Calculated properties

r2SCAN+rVV10 run on α-cristobalite SiO₂(101) with 4.9 single Si-OH groups per nm², etch step (*O)2SiF2 + H2O(g) → (*O)SiF2(OH) + *OH (H2O breaking the Si-O back bond; once the site has reacted with 1 HF), 1.63 nm² slab cell finished: r(Si-O) at the TS, bond formed = 1.74 Å, r(O-H) at the TS, bond formed = 1.24 Å, oxygen-hydrogen distance in the transition-state geometry, for the bond that breaks = 1.19 Å, silicon-oxygen distance in the transition-state geometry, for the bond that breaks = 1.88 Å, lower limit of the imaginary vibrational frequency at the transition state = 1050 cm^-1